Q: What does HISS + one-dimensional multiphonon theory with HSE06 coupling give for a vacancy–C defect pair (VO–CO) in beta-gallium(III) oxide [C2/m, No. 12] (O sites: CN = 3 to Ga, d_avg = 1.91 Å, and CN = 4 to Ga, d_avg = 2.01 Å, M = 1 μB (q = +1), 0 μB (q = 0), metastable at q = +1) (remark: one charge is never the lowest (negative U); the host also self-traps holes; from an extrapolated curve; such values missed their lab check badly, and real capture can be far faster)?
A: The direct multiphonon capture cross-section at 300 K (hole capture at charge 0) is 1e-21 cm².

Q: What does optB88-vdW//rev-vdW-DF2 give for the reaction NbCl5* + Si* → NbCl4* + SiCl* on Si-terminated NbSi2(10-12) precovered with 13.7 Si per nm² (cell cross-section 1.53 nm^2) (remark: the same calculation in rev-vdW-DF2 missed its lab check on clean surfaces' barriers; the layer has a lower arrangement that the search missed; the clean surface was searched harder than the layer)?
A: The energy of the transition state less that on the clean surface, both relative to the gas is 0.51 eV.

Q: What does transition-state theory with Eckart tunneling on r²SCAN-D4//ωB97X-D3(BJ) give for IrH(PF3)3 + SiH2Cl2 → IrH(SiH2Cl)Cl(PF3)3 (gas phase, oxidative addition) (remark: the same calculation in ωB97M-V missed its lab check on rates; may be far slower at low pressure)?
A: The log10 of the rate constant in cm³ molecule⁻¹ s⁻¹ (100 °C, high-pressure limit) is -18.5, the log10 of the rate constant in cm³ molecule⁻¹ s⁻¹ (200 °C, high-pressure limit) is -18.0, the log10 of the rate constant in cm³ molecule⁻¹ s⁻¹ (300 °C, high-pressure limit) is -17.7 and the log10 of the rate constant in cm³ molecule⁻¹ s⁻¹ (400 °C, high-pressure limit) is -17.5.

Q: What does hybrid DFT (HSE06) give for P on In's site in zinc-blende InP [F-43m] (net spin 1 μB at charge +1 and 0 μB at charge 0, in a metastable form at charge 0)?
A: The transition level above valence band (+1/0) is 1.12 eV and the transition level below conduction band (+1/0) is 0.23 eV.